{"formula": "VRh2", "sg": "Immm", "xc": "DFT-r2SCAN", "theoretical density [g/cm^3]": 10.49, "energy relative to the most stable decomposition products [meV per atom]": 116, "atomisation energy per atom [eV atom⁻¹]": 5.48, "density of states at the Fermi level [per eV per atom]": 1.11}
{"formula": "Cs4TlPb2BiF12", "sg": "R-3", "xc": "r²SCAN with spin-orbit coupling", "spin splitting at the top of the valence band with the r2SCAN meta-GGA [meV]": 0.000, "linear-in-k spin-splitting parameter of the valence band edge from r²SCAN [eV Å]": 0.00, "proportion of Rashba-type spin texture at the VB edge calculated with r²SCAN [%]": 0.00, "r2SCAN spin splitting at the conduction band minimum [meV]": 0.000, "linear spin-splitting coefficient at the conduction band minimum (r2SCAN) [eV Å]": 0.00}
{"formula": "Ti3GaO", "sg": "Cmcm", "xc": "DFT-r2SCAN", "shear modulus [GPa]": 82, "Young's modulus E [GPa]": 211}
{"formula": "Ge3SiO8", "sg": "P2_1/c", "xc": "HSEsol", "V/N [Å³/atom]": 9}
{"formula": "SnGeO4", "sg": "P21/c", "xc": "DFT-r2SCAN", "theoretical density [g/cm^3]": 6.63, "energy relative to the most stable decomposition products [meV per atom]": 34, "atomisation energy per atom [eV atom⁻¹]": 4.85}
{"formula": "Ag4V2O7", "sg": "C2/c", "xc": "DFT-r2SCAN", "V/N [Å³/atom]": 14}
{"formula": "Sr7Cu16HgO24", "sg": "Pmm2", "xc": "r²SCAN+U", "computed band gap [eV]": 1.6}
{"formula": "Zr2AlSi2", "sg": "Immm", "xc": "DFT-r2SCAN", "theoretical density [g/cm^3]": 5.14, "energy relative to the most stable decomposition products [meV per atom]": 4, "atomisation energy per atom [eV atom⁻¹]": 5.65, "density of states at the Fermi level [per eV per atom]": 0.41}
{"formula": "Ni2Al3Si", "sg": "P-3m1", "xc": "DFT-r2SCAN", "formation enthalpy [eV atom⁻¹]": -0.3}
{"formula": "Pb2NiF6", "sg": "P4_2/ncm", "xc": "r²SCAN+U", "theoretical density [g/cm^3]": 7.82, "energy relative to the most stable decomposition products [meV per atom]": -12}
{"formula": "KCu9", "sg": "P-3", "xc": "r²SCAN+rVV10", "formation enthalpy [eV atom⁻¹]": 0.1}
{"formula": "ZrZn4", "sg": "Fm-3m", "xc": "revTPSS", "V/N [Å³/atom]": 15}